With r2SCAN+rVV10, we obtain for HfPdGe (F-43m) a formation energy of -0.78 eV per atom. With r2SCAN, from the optical spectrum, we obtain for NbPtSn (F-43m, No. 216) a plasma energy of the free electrons of 2.45 eV. Calculations on Rb2NaCuS2 (C2/c) with r2SCAN yield a formation energy of -1.05 eV per atom. Calculations on CaPt2Si (P6_222, No. 180) with r2SCAN yield a volume of 19.3 Å³ per atom. Calculations on BaAlSi (P-6m2) with r2SCAN yield a net magnetic moment of 0.00 μB per atom. Calculations on BeGa2O4 (P2_1/m, No. 11) with r2SCAN, averaged at 300 K yield a mean hole mass of 3.83 mₑ. Calculations on bismuthyl iodate (BiO(IO3)) (Pca2_1, No. 29) with r2SCAN+D4 yield a formation energy of -0.84 eV per atom. Calculations on BaAuBr (P-3m1) with r2SCAN+rVV10 yield a formation energy of -1.53 eV per atom.